WC-type niobium nitride (#187), under biaxial strain of +1% in the (0001) plane, other dimensions fixed
functional: LDA
lowest optical phonon at the zone centre (negative if imaginary): 518.4 cm⁻¹